r2SCAN+rVV10 run on a-Zn2SiO4, reaction Zn-O + H2 → Zn-H + H-O of one molecule with one Zn-O bond, typical site, 2.07 Å Zn–O bond between the attacked Zn (bonded to 5 O) and the leaving O (bonded to 1 Si and 3 Zn, at 96°, 117° and 121° to the bond), molecule absent (remark: a learned potential made the glass) finished: Bader charge of the attacked Zn = 1.36 e, Bader charge of the leaving O = -1.48 e